DFT-PBE gives InAlO3 in Cm a mean distance from In to its 4 nearest neighbours of 2.105 Å.